First-principles data

At the PBEsol level, β-LiAl [Fd-3m] (at 20 GPa) (remark: doubtful) shows a DOS within ~0.2 eV of EF of 0.158 states/eV per atom.